Computed values

r2SCAN gives ScCu7As (#129) (spin-orbit: if heavy) a r2SCAN square-wire resistivity ρ (w = 8 nm, T = 300 K, any SOC correction included) of 23.4 uOhm cm.

r2SCAN gives Ti2CH2 (#164) (spin-orbit: if heavy) a r2SCAN square-wire resistivity ρ (w = 8 nm, T = 300 K, any SOC correction included) of 30.7 uOhm cm.